First-principles data

Mg$_2$ZrPt$_3$ in P4/mmm, neutral Pt-site vacancy (next to 4 Mg, 4 Pt and 4 Zr), 24-atom cell / hybrid DFT (HSE06) / electronic density of states near the Fermi level (within about 0.4 eV): 0.406 states/eV per atom
Sc3Cu2In in P4/mmm / DFT (PBEsol) / electronic density of states near the Fermi level (within about 0.4 eV): 0.863 states/eV per atom
Hf$_4$S$_7$Te in Pm, Bi-for-Te substitution, 1 in 4 / HSE06+D3(BJ) (remark: doubtful) / calculated largest energy gap near the Fermi level: 0.265 eV
MgCd$_2$HgS$_4$ in Pm, Ag-for-Mg substitution, 1 in 4 / DFT (PBEsol) / calculated largest energy gap near the Fermi level: 0.854 eV / calculated HOMO-LUMO gap: 0.000 eV
Pd8Zn2Sb in C2/m, (110) surface, 7.7 Å film / DFT (r2SCAN) / surface energy γ: 1.5 J/m²
Mg$_{12}$Nd in C2/m, neutral H in an interstitial position, 26-atom cell / DFT (PBEsol) / maximum displacement of a host atom from its unrelaxed position: 0.081 angstrom
LiTl2TiCl6 in P-3m1, (10-10) surface, 17.8 Å film / DFT (PBEsol) / surface energy γ: 0.1 J/m²
IrNi5 in C2/m / DFT (PBEsol) / a-axis length: 7.927 angstrom / b: 3.536 angstrom / c-axis lattice parameter: 5.006 angstrom / density ρ: 12.14 g cm⁻³ / average distance from each atom to its closest neighbor: 2.479 angstrom / conventional unit-cell parameter β: 108.8 °
Ba$_2$CuAuAs$_2$ in C2/m / vdW-DF (remark: doubtful: it includes the strain energy of another functional's geometry) / mixing energy relative to BaCuAs and BaAuAs in the P63/mmc structure: 1.965 meV/atom
(110)-oriented B2 RhGa surface in Pm$\bar{3}$m, 4.2 Å film / GAM (remark: doubtful: it includes the strain energy of another functional's geometry) / surface energy γ: 1.7 J/m²
InAl$_3$As$_3$Sb in R3m / hybrid DFT (HSE06) / V/N: 26 Å³/atom
TiSn$_2$Pt$_2$Se$_{10}$ in P3m1 / DFT (PBEsol) / calculated HOMO-LUMO gap: 0.000 eV
In$_6$P$_3$AsSb$_2$ in Pm, neutral As on the In site (site 4 of 6), 24-atom cell, from the pure elements / MACE-MPA-0+D3(BJ) (machine-learned potential) / energy of formation: 1.3 eV
nickel (Ni) in Fm$\bar{3}$m, (111) surface plane, 12.0 Å film / DFT (LDA) / work function φ: 5.5 eV [experiment: work function 5.2 eV ((111) face)]
La2SiO5 in P21/c, Nb substituting for Si, 1 in 4 / DFT (PBEsol) / net magnetic moment of the simulation cell (spin only): 1 Bohr magnetons / largest on-site spin moment: 0.274 Bohr magnetons
Hf$_6$Ta$_4$Ga$_5$Ge in Amm2, far pair / N12 / electronic density of states near the Fermi level (within about 0.4 eV): 0.470 states/eV per atom